First-principles data

tetragonal Hf$_3$Fe$_2$Ru in P4/mmm was studied in r²SCAN, where its magnitude of the Fe spin magnetic moment with spin-orbit coupling equals 1.10 Bohr magnetons.
tetragonal Cs$_2$TlCu$_2$F$_7$ in I4/mmm was studied in r²SCAN, where its magnitude of the Cu spin magnetic moment with spin-orbit coupling equals 0.75 Bohr magnetons.
Within r2SCAN+U, CoFeSbO6 in P-31c is found to have a magnitude of the Co spin magnetic moment with spin-orbit coupling of 1.04 Bohr magnetons, a magnitude of the Fe spin magnetic moment with spin-orbit coupling of 4.05 Bohr magnetons and a total spin mag. moment incl. SO coupling of 6.00 μB per formula unit.
trigonal TlInPaBr$_6$ in P$\bar{3}$1c was studied in r2SCAN+rVV10, where its magnitude of the Pa spin magnetic moment with spin-orbit coupling equals 0.90 Bohr magnetons and its total spin mag. moment incl. SO coupling equals 0.93 μB per formula unit.
rhombohedral K$_4$LiPa$_3$S$_8$ in R$\bar{3}$m was studied in r2SCAN+rVV10, where its magnitude of the Pa spin magnetic moment with spin-orbit coupling equals 0.91 Bohr magnetons and its total spin mag. moment incl. SO coupling equals 3.78 μB per formula unit.
Within r²SCAN, Ni6PtSb in Fm-3m is found to have a magnitude of the Ni spin magnetic moment with spin-orbit coupling of 0.63 Bohr magnetons, a magnitude of the Pt spin magnetic moment with spin-orbit coupling of 0.28 Bohr magnetons and a total spin mag. moment incl. SO coupling of 3.78 μB per formula unit.
Within r²SCAN, monoclinic Ba$_3$Ce$_2$UN$_6$ in C2/m is found to have a magnitude of the Ce spin magnetic moment with spin-orbit coupling of 0.17 Bohr magnetons, a magnitude of the U spin magnetic moment with spin-orbit coupling of 0.58 Bohr magnetons and a total spin mag. moment incl. SO coupling of 1.28 μB per formula unit.
monoclinic Tl$_2$UZr$_2$Se$_6$ in C2/m was studied in r2SCAN+rVV10, where its magnitude of the U spin magnetic moment with spin-orbit coupling equals 2.25 Bohr magnetons, its magnitude of the Zr spin magnetic moment with spin-orbit coupling equals 0.25 Bohr magnetons and its total spin mag. moment incl. SO coupling equals 3.48 μB per formula unit.
Within r2SCAN+U, cubic KTl$_2$MoF$_6$ in Fm$\bar{3}$m is found to have a magnitude of the Mo spin magnetic moment with spin-orbit coupling of 1.73 Bohr magnetons and a total spin mag. moment incl. SO coupling of 3.00 μB per formula unit.
Within r²SCAN, rhombohedral Na$_3$Sc$_3$PuS$_8$ in R$\bar{3}$m is found to have a magnitude of the Pu spin magnetic moment with spin-orbit coupling of 3.76 Bohr magnetons and a total spin mag. moment incl. SO coupling of 3.86 μB per formula unit.
monoclinic MnTeCl$_6$ in C2/m was studied in r2SCAN+U+rVV10, where its magnitude of the Mn spin magnetic moment with spin-orbit coupling equals 4.50 Bohr magnetons.
tetragonal NiRh$_4$Pt$_3$ in I4/mmm was studied in r²SCAN, where its magnitude of the Ni spin magnetic moment with spin-orbit coupling equals 1.08 Bohr magnetons, its magnitude of the Rh spin magnetic moment with spin-orbit coupling equals 0.51 Bohr magnetons, its magnitude of the Pt spin magnetic moment with spin-orbit coupling equals 0.25 Bohr magnetons and its total spin mag. moment incl. SO coupling equals 3.72 μB per formula unit.
Within r²SCAN, Ti4CoIr in P4/mmm is found to have a magnitude of the Co spin magnetic moment with spin-orbit coupling of 1.24 Bohr magnetons.
U2Mn2C3 in C2/m was studied in r²SCAN, where its magnitude of the Mn spin magnetic moment with spin-orbit coupling equals 1.78 Bohr magnetons.
PdPuCl6 in C2/m was studied in r2SCAN+rVV10, where its magnitude of the Pu spin magnetic moment with spin-orbit coupling equals 3.75 Bohr magnetons.
Ba7InBi2O2 in I4/mmm was studied in r2SCAN+rVV10, where its magnitude of the In spin magnetic moment with spin-orbit coupling equals 0.26 Bohr magnetons.